A freestanding sheet of CrSiTe₃ (space group No. 148) (number of layers: 2) was studied in hybrid DFT (HSE06), where its magnetization M equals 0.60 μB per atom.
Within r2SCAN+SOC, a (100)-oriented surface of Mo₁₀W (space group No. 12) (9.5 Å thick) is found to have a computed bandgap energy of 0.00 eV.
Within DFT (PBEsol), Te substituting for S (site 1 of 2) in Sc4SiS3 (space group I4/mmm) (1 in 12) is found to have an energy of substitution of 2.25 eV.
Within DFT (r2SCAN), a (010)-oriented surface of Co₅Cr (space group No. 38) (4.9 Å thick) (remark: doubtful: it includes the strain energy of another functional's geometry) is found to have a specific surface energy of 2.62 J/m².
Ni substituting for Cr (site 1 of 2) in CaCr2HfO6 (space group R3) (1 in 8) was studied in r2SCAN+rVV10 (remark: doubtful: it includes the strain energy of another functional's geometry), where its energy of substitution equals 3.71 eV.
Within HISS+SOC, a (110)-oriented surface of CsH₆KSi (space group No. 216) (8.6 Å thick) is found to have a computed minimum direct band gap of 3.595 eV.
A neutral Ge vacancy (site 3 of 3) in La2MnAu3Ge4 (space group P-4m2) (30-atom cell, from the pure elements) was studied in DFT (r2SCAN), where its defect formation enthalpy ΔH_f equals 1.56 eV.
Within r2SCAN+D3(BJ)-ATM, Al₂GaPt₄Y (space group No. 166) is found to have a DOS near E_F (about ±0.4 eV) of 0.232 states/eV per atom.
Within DFT (PBEsol), AgBr₄Cs₂Li (space group No. 99) is found to have a volume per atom of 33.4 Å3/atom.
Within MS-PBEl, a (100)-oriented surface of BaPd₂SbSn (space group No. 129) (9.3 Å thick) is found to have a computed bandgap energy of 0.00 eV.
Ni3Pd3AgBi (space group Amm2) was studied in hybrid DFT (HSE06), where its magnetization M equals 0.39 μB per atom.
AgInMg₂S₄ (space group No. 8) was studied in DFT (r2SCAN), where its computed bandgap energy equals 1.05 eV.
Within MACE-MPA-0 (machine-learned potential), FeIr₂Rh (space group No. 25) (remark: not the ground state; without LO-TO splitting) is found to have a highest Γ-point phonon frequency of 197 cm⁻¹.
The (010) surface of HfTi2CrC4 (space group C2/m) (7.7 Å film) was studied in SevenNet-l3i5 (machine-learned potential), where its specific surface energy equals 2.96 J/m².
The (001) surface of CrPd4 (space group I4/m) (5.8 Å film) was studied in r2SCAN+rVV10 (remark: not the ground state), where its E_vac − E_F equals 4.85 eV.
Within DFT (LDA), a neutral vacant oxygen site (Va_O) (3-fold site) in Al₂O₃ (space group No. 8) (30-atom simulation cell, O-rich chemical potentials) (remark: doubtful: it includes the strain energy of another functional's geometry) is found to have a defect formation enthalpy ΔH_f of 7.27 eV.